| crystal | system | theory | remark | ¹⁷O NMR quadrupolar coupling parameter C_Q [MHz] |
|---|---|---|---|---|
| a-InGaZnO4 at a low density of 5.53 g/cm³ | O atom (bonded to 2 In, 1 Ga and 1 Zn; 3.29 Å from the defect) at interstitial H (charge -1; as a hydroxyl; nearest metals Ga at 2.2 Å, Zn at 2.4 Å, In at 2.7 Å, Ga at 2.8 Å and Zn at 2.9 Å) | HSE06 on r2SCAN geometries | such values missed their lab check; a learned potential made the glass; metals trap two of the electrons, and in HSE06 such forms are almost never as stable as charge +1; includes a lasting rearrangement of the glass | -0.90 |